Computed values

At the r²SCAN level, Sc4GaAlN6 (Amm2) shows a hole mass (harmonic mean over directions) of 0.348 m_e. According to PBEsol+U, ZnSc2SeS3 (Cm) has a hole mass (harmonic mean over directions) of 2.525 m_e. According to PBEsol, ScAl2Ga2N5 (R3m) has a hole mass (harmonic mean over directions) of 0.726 m_e, a shear modulus (Hill average) of 70.01 GPa, a Young's modulus (Hill average) of 186.0 GPa, an elastic constant C11 of 326.1 GPa and an elastic constant C12 of 118.7 GPa. At the PBEsol level, rhombohedral CsLaTe2 (R3m) (remark: doubtful) shows a hole mass (harmonic mean over directions) of 0.576 m_e. At the PBEsol level, BeInAlSe4 (I-4) shows a hole mass (harmonic mean over directions) of 0.347 m_e, a shear modulus (Hill average) of 25.22 GPa, a Young's modulus (Hill average) of 63.66 GPa, an elastic constant C11 of 65.09 GPa and an elastic constant C12 of 30.65 GPa. At the PBEsol+U level, NaCu2PSeS3 (Cm) (remark: doubtful) shows a hole mass (harmonic mean over directions) of 0.735 m_e. According to r²SCAN, monoclinic HgScOSe (C2/m) has a hole mass (harmonic mean over directions) of 0.594 m_e, a shear modulus (Hill average) of 22.15 GPa, a Young's modulus (Hill average) of 57.21 GPa, a Poisson's ratio (Hill average) of 0.292 and a longitudinal speed of sound in a polycrystal of 3.208 km/s. At the WC level, rhombohedral Cd4PbS5 (R3m) shows a hole mass (harmonic mean over directions) of 1.141 m_e. According to r²SCAN, rhombohedral HgMg3TeSe3 (R3m) (remark: doubtful) has a hole mass (harmonic mean over directions) of 0.385 m_e. At the r2SCAN+rVV10 level, trigonal HgSiPH (P3m1) shows a hole mass (harmonic mean over directions) of 0.515 m_e. At the r2SCAN+rVV10 level, tetragonal Pb2SSe (I-42d) (remark: doubtful) shows a hole mass (harmonic mean over directions) of 0.572 m_e. According to TASK, rhombohedral NaLi2BiCl6 (R3) has a hole mass (harmonic mean over directions) of 3.240 m_e. At the PBEsol level, orthorhombic RbLiHgTe2 (Cmme) shows a hole mass (harmonic mean over directions) of 1.312 m_e, a shear modulus (Hill average) of 6.03 GPa, a Young's modulus (Hill average) of 16.07 GPa, a highest zone-centre vibration of the computed cell of 324.5 cm⁻¹, a Poisson's ratio (Hill average) of 0.332 and a longitudinal speed of sound in a polycrystal of 2.095 km/s. According to rSCAN, K2Li4BiAs (Pmm2) has a hole mass (harmonic mean over directions) of 0.284 m_e. According to mTASK, tetragonal Mg2GeSiP4 (I-4) has a hole mass (harmonic mean over directions) of 0.413 m_e. According to LDA, rhombohedral MgHg2Zn2Te5 (R3m) has a hole mass (harmonic mean over directions) of 0.119 m_e. At the MGGAC level, Li2LuYSe4 (P2/m) shows a hole mass (harmonic mean over directions) of 0.799 m_e. According to PBEsol+D3(BJ)+SOC, orthorhombic GaAlPSb (P222_1) (remark: doubtful: the gap is so narrow that the bands may be inverted) has a hole mass (harmonic mean over directions) of 0.157 m_e. According to r2SCAN+D3(BJ), rhombohedral Sc3AsSe3Te3 (R3m) has a hole mass (harmonic mean over directions) of 0.512 m_e. At the HSE06 level, cubic LaAlF6 (Fm-3m) (remark: doubtful) shows a hole mass (harmonic mean over directions) of 5.951 m_e. At the r²SCAN level, Ba4O3 (P-43m) shows a hole mass (harmonic mean over directions) of 0.497 m_e. According to r²SCAN, Ca5S4Se (C2/m) has a hole mass (harmonic mean over directions) of 0.563 m_e. At the M06-SX level, monoclinic B2AlInPAs3 (Cm) shows a hole mass (harmonic mean over directions) of 0.270 m_e. According to r²SCAN, monoclinic Na2Cu2ZrO4 (C2/m) (remark: doubtful) has a hole mass (harmonic mean over directions) of 2.322 m_e. At the TM level, monoclinic HfRuI2Br4 (C2/m) (remark: doubtful) shows a hole mass (harmonic mean over directions) of 6.833 m_e. At the r²SCAN level, BaSr2CaTe4 (Cmmm) shows a hole mass (harmonic mean over directions) of 0.386 m_e, a highest zone-centre vibration of the computed cell of 175.0 cm⁻¹ and an energy of mixing from Ba3CaTe4 and Sr3CaTe4 in the Cmmm structure of -4.027 meV/atom. At the r²SCAN level, monoclinic KNa2SbSeS3 (Cm) shows a hole mass (harmonic mean over directions) of 1.611 m_e. According to PBEsol, triclinic Rb2Sb2STe3 (P1) has a hole mass (harmonic mean over directions) of 1.596 m_e, a shear modulus (Hill average) of 5.37 GPa, a Young's modulus (Hill average) of 14.05 GPa, a highest zone-centre vibration of the computed cell of 326.8 cm⁻¹, a Poisson's ratio (Hill average) of 0.307 and a longitudinal speed of sound in a polycrystal of 2.080 km/s. According to r²SCAN, monoclinic Pb6S5Te (C2/m) (remark: doubtful) has a hole mass (harmonic mean over directions) of 0.148 m_e. According to LDA, monoclinic B3PAsSb (Cm) has a hole mass (harmonic mean over directions) of 0.255 m_e. According to rVV10, rhombohedral Sr2AsPS6 (R3) has a hole mass (harmonic mean over directions) of 1.265 m_e, a shear modulus (Hill average) of 7.42 GPa, a Young's modulus (Hill average) of 20.34 GPa, an elastic constant C11 of 60.52 GPa and an elastic constant C12 of 33.01 GPa. At the r2SCAN+rVV10 level, rhombohedral NaScCuAgCl6 (R3) (remark: doubtful) shows a hole mass (harmonic mean over directions) of 3.995 m_e.